Computed values

GaCo₂Hf (P6₃/mmc), W on the Hf site (W_{Hf}), 25% W doping by r2SCAN+rVV10 -> density of states within about 0.4 eV of the Fermi energy 0.980 states/eV per atom
Tl2MnGeCl6 (R-3), (10-10) surface, 8.3 Å film by HSE06 (remark: not the ground state) -> net spin moment 0.50 μB/atom
CaNbSn (I4/mmm) by r2SCAN -> V/N 24.8 A^3/atom
MnNaCs₂H₆ (P3̄m1) by optB86b-vdW (remark: doubtful: it includes the strain energy of another functional's geometry) -> ΔHf -0.17 eV atom⁻¹
Au₂Ti (I4/mmm), Fe on the Au site (Fe_{Au}), substituted fraction x = 1/18 by r2SCAN (remark: doubtful) -> cell parameter a 3.417 angstrom, unit-cell edge length c 8.577 angstrom, avg. dopant–NN distance (10 neighbors) 2.750 angstrom, per-atom volume change ΔV/V0 -1.076 %
Ti₃Hf₄N₇ (R3m), C on the N site (C_{N}) (site 5 of 7), 14.3% C doping by r2SCAN (remark: doubtful) -> unit-cell edge length c 53.20 angstrom
Ca₃UO₆ (tricalcium uranate) (R3̄), neutral H at an interstitial site (Hᵢ), cell size N_atoms = 40 by PBEsol -> M_tot per cell 1 μ_B, maximum spin magnetic moment on a single atom 0.402 μ_B
ordered Mg₀.₄Zn₀.₆Se₀.₄Te₀.₆ (R3m) by MACE-MPA-0+D3(BJ) (machine-learned potential) (remark: without LO-TO splitting) -> top zone-centre optical mode 309 cm^-1
AsP (P3m1), two-dimensional (2D) nanosheet, 1L nanosheet by r2SCAN+D3(BJ) -> mean nearest-neighbour distance 2.366 angstrom, out-of-plane distance between the outermost atoms 1.301 angstrom, cell parameter a 3.423 angstrom
In7Ag (P-6m2) by HSE03 -> calculated band-gap energy 0.00 eV
NiSn3 (P63/m), (0001) surface, 4.0 Å film by r2SCAN -> density of states within about 0.2 eV of the Fermi energy 1.085 states/eV per atom
Rb₄OBr₂ (I4/mmm) by PBEsol -> ΔHf -1.50 eV atom⁻¹
Sn₂TiWS₈ (C2/m) by v2-sregTM -> density of states within about 0.4 eV of the Fermi energy 0.405 states/eV per atom
TaMn3Cr2 (Cmmm) by PBEsol (remark: doubtful) -> maximum spin magnetic moment on a single atom 0.373 μ_B
BiMgO₃ (R3̄), neutral H at an interstitial site (Hᵢ), cell size N_atoms = 70 by HSE06 -> calculated widest band gap in the vicinity of the Fermi level 0.991 eV, calculated HOMO-LUMO gap 0.000 eV
VTiO₄(110) (C222₁), 13.8 Å thin film by HSEsol (remark: doubtful: it includes the strain energy of another functional's geometry) -> surface formation energy 1.02 J/m²
ordered ZnSe₀.₁₂₅Te₀.₈₇₅ (Cm), neutral Zn self-interstitial (Znᵢ), 32-site supercell, all Δμ = 0 relative to the elemental phases by LDA (remark: doubtful: it includes the strain energy of another functional's geometry) -> ΔEf 1.70 eV
ordered LaIn₀.₅Ga₀.₅ (P4/mmm), Sn on the Ga site (Sn_{Ga}), substituted fraction x = 1/8 by LDA -> density of states within about 0.4 eV of the Fermi energy 0.673 states/eV per atom
Ni₂Co₄Ir(112̄0) (R3m), 5.1 Å thin film by r2SCAN -> density of states within about 0.2 eV of the Fermi energy 0.808 states/eV per atom, spin polarization around the Fermi energy -55.03 %, maximum spin magnetic moment on a single atom 2.126 μ_B
RbKCd2As2 (P-3m1), (11-20) surface, 11.3 Å film by HSE06 -> calculated direct gap Eg,dir 1.112 eV
SrHOBr(010) (C2/m), 6.4 Å thin film by MS1 (remark: doubtful: it includes the strain energy of another functional's geometry) -> surface formation energy 0.41 J/m²
ordered Mg₂Si₀.₂₅Ge₀.₇₅O₄ (Pm) by r2SCAN -> hole effective mass (harmonic mean over directions) 2.213 m_e, enthalpy of mixing ΔH_mix from the Pnma end members Mg₂SiO₄ and Mg₂GeO₄ 2.659 meV per atom
BaCa2P2 (P-3m1), (10-11) surface, 14.5 Å film by vdW-DF2 (remark: doubtful: it includes the strain energy of another functional's geometry) -> surface formation energy 0.51 J/m²
Zr₆C₂O (Pnnm) by PBEsol -> ΔHf -1.06 eV atom⁻¹
Ni7GaAs2 (I4/mmm) by r2SCAN -> V/N 12.3 A^3/atom
RbFeS2O8 (P-3), neutral Fe-on-S antisite, 36-atom cell, from the pure elements by r2SCAN+rVV10 (remark: not the ground state) -> ΔEf 3.40 eV
RbIn5S8 (C2/m), As substituting for S (site 4 of 4), 1 in 16 by HSE06 (remark: doubtful) -> calculated widest band gap in the vicinity of the Fermi level 1.024 eV
LaNi4Zn2 (I4/mmm), (101) surface, 11.7 Å film by HSE06 -> WF 4.37 eV
PtK₄P₂ (R3̄m), neutral P vacancy defect (Vac_{P}), cell size N_atoms = 28 by LDA -> density of states within about 0.4 eV of the Fermi energy 0.682 states/eV per atom
RbAgO2 (C2/c), (100) surface, 9.8 Å film by PBEsol -> E_vac − E_VBM 5.18 eV
InY₂N(001) (Cmcm), 12.0 Å thin film by PBEsol -> WF 3.11 eV
Sr3CoZnO6 (R-3c), In substituting for Zn, 1 in 4 by HSE06 -> M_tot per cell 3 μ_B, maximum spin magnetic moment on a single atom 1.063 μ_B